Simulation summary

HSE06 gives strontium hexafluorogermanate in Immm, no. 71 an a of 5.967 Å, a cell length b of 5.955 Å, a cell length c of 8.431 Å, a D_calc of 3.040 g/cm^3, a mean nearest-neighbor separation of 1.877 Å and a mean interatomic distance between germanium and its 6 nearest neighbouring atoms of 1.800 Å. GAM gives Ti3ZnCN in P-3m1, no. 164 a density of states within about 0.4 eV of the Fermi energy of 0.505 states/eV per atom.